Computed values

When a complex of Mn at the Ga position and Sc at the Ga position in wurtzite gallium mononitride [P63mc, hexagonal] (charge +1, spin 3/2, about Cs symmetry, nucleus: Ga with 4 N at 1.93 to 2.01 Å, 3.15 Å from the atom with the most spin, mean of 2 alike) is calculated with DD-PBE0 on HSE06 geometries, the ⁶⁹Ga quadrupole coupling constant is 21.3 MHz and the N↑ − N↓ in the atom's Voronoi cell is 0.007 electrons.